Computed values

formula	case	functional	remark	result
the aqueous cleavage of the Si-O bond of Si(C(CH3)3)(OH)2-OSiH3 (a cluster model of a low-k film or a silane's monolayer) by HF2⁻	3 further explicit waters, etchant at 1 mol/L, associative path	r2SCAN-D4/SMD//B3LYP-D4	this method missed its lab check; the change with temperature is unreliable	log10(k_Eyring/s⁻¹) per bond at 80 °C with 1 mol/L etchant 1.4
aqueous cleavage of the Si-N bond of SiF₃-NHSiH₃ (a cluster model of silicon nitride) by acetic acid	with 3 extra explicit water molecules and 1 M etchant, via an associative route	ωB97M-V/C-PCM//B3LYP-D4	this method missed its lab check; the change with temperature is unreliable; another of the molecules may react from a side branch more easily; ωB97M-V's Si-N barriers are far below those from measured etch rates	log10(k_Eyring/s⁻¹) per bond at 80 °C with 1 mol/L etchant 5.6
aqueous hydrolysis of the B-N bond in the boron nitride cluster model B(OH)₂-NHBH₂	associative mechanism, in pure water, 3 extra water molecules treated explicitly	LC-ωPBE-D3(BJ)/SMD//B3LYP-D4	this method missed its lab check; a lower path may exist	base-10 logarithm of the per-bond Eyring rate (s⁻¹) in neat water at 25 °C -3.6
Ge-O bond breaking by acid hydrolysis (H₃O⁺, aqueous) in the Ge(OH)₃-OGe(OH)₃ cluster model of GeO₂	with 4 extra explicit water molecules and 1 M etchant, via an associative route	r2SCAN-D4/SMD//B3LYP-D4	this method missed its lab check; the change with temperature is unreliable; probably too high, as the hydronium must stay beside the bond	log10(k_Eyring/s⁻¹) per bond at 80 °C with 1 mol/L etchant 5.3; log10(k_Eyring/s⁻¹) per bond at 160 °C with 1 mol/L etchant 4.4
aqueous-phase reaction of OH⁻ with GeH₂(GeH₃)-GeH₃ (Ge cluster model) that breaks the Ge-Ge bond	etchant at 1 mol/L, no additional explicit waters, associative path	r2SCAN-D4/SMD//B3LYP-D4	this method missed its lab check; the change with temperature is unreliable; with so few waters the barrier may be far off; ωB97M-V's barriers for Ge and SiGe are far above those from measured etch rates	log10(k_Eyring/s⁻¹) per bond at 80 °C with 1 mol/L etchant 3.6
Si–N bond cleavage by F⁻ in the silicon nitride cluster model Si(NH₂)₂(OH)-NHSiH₃ in aqueous solution	1 explicit waters beyond the reactants, c(etchant) = 1 mol/L, associative	ωB97M-V/C-PCM//B3LYP-D4	this method missed its lab check; the change with temperature is unreliable; with so few waters the barrier may be far off; ωB97M-V's Si-N barriers are far below those from measured etch rates	log10(k_Eyring/s⁻¹) per bond at 80 °C with 1 mol/L etchant 3.2
the aqueous cleavage of the Si-O bond of SiH(CH3)2-OSiH3 (a cluster model of a silylated oxide or low-k film) by HF	3 further explicit waters, etchant at 1 mol/L, associative path	LC-ωPBE-D3(BJ)/SMD//B3LYP-D4	this method missed its lab check; the change with temperature is unreliable	log10(k_Eyring/s⁻¹) per bond at 80 °C with 1 mol/L etchant -1.6
aqueous cleavage of the Si-N bond of Si(OPO(OH)2)(OH)2-NHSiH3 (a cluster model of nitride in phosphoric acid) by H2PO4⁻	with 3 extra explicit water molecules and 1 M etchant, via an associative route	r2SCAN-D4/SMD//B3LYP-D4	this method missed its lab check; the change with temperature is unreliable; ωB97M-V's Si-N barriers are far below those from measured etch rates	log10(k_Eyring/s⁻¹) per bond at 80 °C with 1 mol/L etchant 7.3; log10(k_Eyring/s⁻¹) per bond at 160 °C with 1 mol/L etchant 8.3
the aqueous oxidation of the Si-Si bond of SiH(OSiH3)(SiH3)-SiH3 (a cluster model of silicon's native oxide) by ClO⁻	3 further explicit waters, etchant at 1 mol/L, one-step oxidation	PBE0-D3(BJ)/SMD//B3LYP-D4	this method missed its lab check; the change with temperature is unreliable; only the oxidant's O transfer was searched, and its Cl transfer may be much faster	log10(k_Eyring/s⁻¹) per bond at 80 °C with 1 mol/L etchant 3.9
aqueous cleavage of the Si-H bond of Si(OH)-H on an edge of a ten-atom cage cut from silicon and capped with H, as on a (100) face (a cluster model of silicon) by HF2⁻ with NH4⁺	1 M pre-complexed etchant, +3 explicit H2O, direct reaction, no adduct formed	PBE0-D3(BJ)/SMD//B3LYP-D4	this method missed its lab check; the change with temperature is unreliable	log₁₀(k_TST/s⁻¹) per bond (80 °C, [preassociated etchant] = 1 M) -1.7
aqueous cleavage of the Si-O bond of SiF-O at a bridgehead of the cage Si(OSiH2O)3SiH (a cluster model of SiO2) by HF with H3O⁺	microsolvated by 3 additional H2O, c(preassociated etchant) = 1 mol/L, associative path	ωB97M-V/C-PCM//B3LYP-D4	this method missed its lab check; the change with temperature is unreliable	log₁₀(k_TST/s⁻¹) per bond (80 °C, [preassociated etchant] = 1 M) -1.9
the aqueous cleavage of the Si-O bond of Si(OH)3-OSi(OH)3 (a cluster model of SiO2) by H3PO4	6 further explicit waters, etchant at 1 mol/L, associative path	ωB97M-V/C-PCM//B3LYP-D4	this method missed its lab check; the change with temperature is unreliable	log10(k_Eyring/s⁻¹) per bond at 80 °C with 1 mol/L etchant 0.1; log10(k_Eyring/s⁻¹) per bond at 160 °C with 1 mol/L etchant 0.1
hydrolytic cleavage of the silicon–oxygen bond of the SiO₂ model compound Si(OH)₂F-OSiH₃ by H2O in an aqueous medium	associative mechanism, in pure water, 2 extra water molecules treated explicitly	ωB97M-V/C-PCM//B3LYP-D4	this method missed its lab check; the change with temperature is unreliable	base-10 logarithm of the per-bond Eyring rate (s⁻¹) in neat water at 80 °C 0.9; base-10 logarithm of the per-bond Eyring rate (s⁻¹) in neat water at 160 °C 1.3
F⁻-induced Si–C bond scission in Si(OH)₃–CH₃ (low-k SiCOH cluster model) in aqueous solution	1 explicit waters beyond the reactants, c(etchant) = 1 mol/L, associative	r2SCAN-D4/SMD//B3LYP-D4	this method missed its lab check; the change with temperature is unreliable; B3LYP-D4 and ωB97M-V disagree, so the saddle may be misplaced; with so few waters the barrier may be far off	log10(k_Eyring/s⁻¹) per bond at 80 °C with 1 mol/L etchant -6.5
Si–O bond cleavage in SiF₃-OZr(OH)₃ (zirconium silicate cluster model) by HF in aqueous solution	with 3 extra explicit water molecules and 1 M etchant, via an associative route	ωB97M-V/C-PCM//B3LYP-D4	this method missed its lab check; the change with temperature is unreliable; the metal has fewer neighbors than in many solids, so may react far more easily than its film; the metal may hold too few waters; forms with a further bridge, which can be much lower, were left out	log10(k_Eyring/s⁻¹) per bond at 80 °C with 1 mol/L etchant 6.4
the aqueous cleavage of the Si-O bond of Si-OH at a bridgehead of the cage Si(OSiH2O)3SiH (a cluster model of SiO2) by water	3 further explicit waters, in pure water, associative path	r2SCAN-D4/SMD//B3LYP-D4	this method missed its lab check; the change with temperature is unreliable	base-10 logarithm of the per-bond Eyring rate (s⁻¹) in neat water at 80 °C 0.2; base-10 logarithm of the per-bond Eyring rate (s⁻¹) in neat water at 160 °C 0.6